## CaPd2In7 (I4/mmm), neutral In vacancy (5-fold site), 30-atom cell, from the pure elements
HSE06 results
remark: doubtful: it includes the strain energy of another functional's geometry
defect formation energy: 1.28 eV

## SrCa<sub>2</sub>LaIr (P4/mmm), neutral Ca-on-Sr antisite defect (CaSr), relative to the pure elements, supercell of 30 atoms
MS0 results
remark: doubtful: it includes the strain energy of another functional's geometry
defect formation energy: -0.01 eV

## Hf3N2O3 (Cmc21), neutral N interstitial, 32-atom cell, from the pure elements
SevenNet-l3i5 (machine-learned potential) results
defect formation energy: 1.32 eV

## TaNi6Ga (P-6m2), neutral Ni vacancy (site 1 of 2), 24-atom cell, from the pure elements
r2SCAN+rVV10 results
defect formation energy: 1.71 eV

## Ga<sub>6</sub>Al<sub>2</sub>NP<sub>7</sub> (Pm), neutral Al-on-P antisite defect (AlP) (site 3 of 7), relative to the pure elements, supercell of 32 atoms
r2SCAN results
defect formation energy: 3.51 eV

## CaPt<sub>3</sub>P (I4mm), neutral Ca interstitial (Ca<sub>i</sub>), relative to the pure elements, supercell of 25 atoms
PBEsol results
remark: doubtful: the cell, or its vacuum, may be too small for this result
defect formation energy: 2.71 eV

## La<sub>6</sub>YAl (P4/mmm), neutral La vacancy (VLa) (next to 8 La and 4 Y), relative to the pure elements, supercell of 32 atoms
r2SCAN results
defect formation energy: 1.65 eV

## TaNb<sub>6</sub> (I4/mmm), neutral Ta-on-Nb antisite defect (TaNb) (site 2 of 3), 35-atom supercell, Ta-rich conditions
PET-OMat-S (machine-learned potential) results
defect formation energy: 0.00 eV

## AuTi3N (Pm-3m), neutral Au vacancy, 35-atom cell, μi = μi(pure element)
r2SCAN+rVV10 results
remark: doubtful: it includes the strain energy of another functional's geometry
defect formation energy: 4.64 eV

## MoCuAl<sub>2</sub> (P4/mmm), neutral Cu vacancy (VCu), relative to the pure elements, supercell of 32 atoms
r2SCAN results
defect formation energy: 1.40 eV

## CsK3Au2Sb2 (Pm), neutral Au-on-K antisite (site 3 of 3), 32-atom cell, from the pure elements
PBEsol results
defect formation energy: 0.70 eV

## CsCuZnSe2 (Cmme), neutral Se-on-Cu antisite, 30-atom cell, from the pure elements
r2SCAN results
defect formation energy: 0.40 eV

## Ti<sub>2</sub>NbAl<sub>9</sub> (Immm), neutral Al vacancy (VAl) (site 3 of 4), relative to the pure elements, supercell of 36 atoms
PET-OMAD-S (machine-learned potential) results
defect formation energy: 2.37 eV

## Ir<sub>2</sub>ZnGa (Fm-3m), neutral Ir-on-Zn antisite defect (IrZn), relative to the pure elements, supercell of 32 atoms
r2SCAN results
remark: doubtful
defect formation energy: 2.00 eV

## CaY2ZrAs4 (P2/m), neutral Ca vacancy, 32-atom cell, from the pure elements
PET-OMat-S (machine-learned potential) results
defect formation energy: 4.30 eV

## Mo<sub>4</sub>S<sub>2</sub>Se<sub>3</sub>Te<sub>3</sub> (P1), neutral Se vacancy (VSe) (site 1 of 3), relative to the pure elements, supercell of 24 atoms
r2SCAN+rVV10+SOC results
remark: doubtful: it includes the strain energy of another functional's geometry
defect formation energy: 3.16 eV

## La<sub>2</sub>Au<sub>4</sub>GaSi<sub>3</sub> (P-4m2), neutral La vacancy (VLa), relative to the pure elements, supercell of 30 atoms
PET-OMat-S (machine-learned potential) results
defect formation energy: 3.92 eV

## ordered Sr<sub>0.2</sub>Ca<sub>0.8</sub>S (C2/m), neutral Li interstitial (Li<sub>i</sub>), relative to the pure elements, supercell of 30 atoms
r2SCAN+D4 results
defect formation energy: 1.12 eV

## ScCu4Al (F-43m), neutral Cu-on-Sc antisite, 24-atom cell, from the pure elements
HSE06 results
remark: doubtful: it includes the strain energy of another functional's geometry
defect formation energy: 1.99 eV

## Mo<sub>3</sub>VS<sub>6</sub>Se<sub>2</sub> (P-6m2), neutral Mo-on-S antisite defect (Mo<sub>S</sub>) (site 2 of 3), relative to the pure elements, supercell of 36 atoms
HSE06 results
remark: doubtful: it includes the strain energy of another functional's geometry
defect formation energy: 4.90 eV

## InAl<sub>3</sub>P<sub>2</sub>As<sub>2</sub> (P-4m2), neutral Al vacancy (VAl) (next to 4 P), relative to the pure elements, supercell of 32 atoms
r2SCAN results
defect formation energy: 5.21 eV

## Ca<sub>4</sub>Pd<sub>2</sub>Au (R-3m), neutral Au-on-Pd antisite defect (AuPd), relative to the pure elements, supercell of 28 atoms
SevenNet-l3i5 (machine-learned potential) results
defect formation energy: -0.35 eV

## Hf<sub>2</sub>CuAs<sub>4</sub> (P-4m2), neutral Cu vacancy (VCu), relative to the pure elements, supercell of 28 atoms
optPBE-vdW results
remark: doubtful: it includes the strain energy of another functional's geometry
defect formation energy: 0.16 eV

## In<sub>3</sub>Al<sub>3</sub>As<sub>5</sub>Sb (P3m1), neutral Al vacancy (VAl) (next to 1 As and 3 Sb), relative to the pure elements, supercell of 36 atoms
PBEsol results
remark: doubtful
defect formation energy: 2.19 eV

## Nb2W2S3Se5 (Pm), neutral Se vacancy (site 3 of 5), 24-atom cell, from the pure elements
r2SCAN+D3(BJ) results
defect formation energy: 3.42 eV

## Ga<sub>4</sub>Al<sub>4</sub>As<sub>7</sub>Sb (Cm), neutral As vacancy (VAs) (site 1 of 7), relative to the pure elements, supercell of 32 atoms
r2SCAN results
remark: doubtful
defect formation energy: 3.52 eV

## In4Al2N3P3 (Cm), neutral N vacancy (2-fold site), 36-atom cell, from the pure elements
LDA results
remark: doubtful: it includes the strain energy of another functional's geometry
defect formation energy: 2.61 eV

## Cd<sub>5</sub>Hg<sub>2</sub>Se<sub>7</sub> (P1), neutral Hg-on-Se antisite defect (HgSe) (site 5 of 7), relative to the pure elements, supercell of 28 atoms
PBEsol results
defect formation energy: 2.79 eV

## NbCuSe<sub>2</sub> (P6<sub>3</sub>mc), neutral Nb vacancy (VNb), relative to the pure elements, supercell of 32 atoms
optB88-vdW results
remark: doubtful: it includes the strain energy of another functional's geometry
defect formation energy: 2.69 eV

## Ta<sub>3</sub>TiC<sub>3</sub>Si (Cm), neutral Ta vacancy (VTa) (site 3 of 3), relative to the pure elements, supercell of 24 atoms
r2SCAN results
remark: doubtful: this method may have relaxed the cell to another structure than the given one
defect formation energy: 4.34 eV

## Ta<sub>2</sub>CrMn<sub>8</sub>Al (P3m1), neutral Ta vacancy (VTa) (next to 3 Al, 12 Mn and 1 Ta), relative to the pure elements, supercell of 36 atoms
r2SCAN+rVV10 results
remark: doubtful
defect formation energy: 3.25 eV

## Ti<sub>6</sub>NbBi (Amm2), neutral Ti vacancy (VTi) (site 2 of 4), relative to the pure elements, supercell of 32 atoms
r2SCAN results
defect formation energy: 1.38 eV